[HSE03] AlHPRb(11-20) in P63mc, 9.9 Å thin film: calculated lowest direct band-gap energy E_dir = 2.191 eV
[HISS+SOC] Bi2S2Te in R-3m, 2D slab, layer count 1: calculated lowest direct band-gap energy E_dir = 0.692 eV